## SiH4/(2×2)-O/Ru(0001) with a quarter monolayer of hcp-site O, coverage 0.99 per nm², reacted: split into SiH2 (on Ru) and 2 × H (on Ru), 2 Si-H bonds opened
vdW-DF2 results
shortest bond from adsorbate Si to surface Ru: 2.38 Å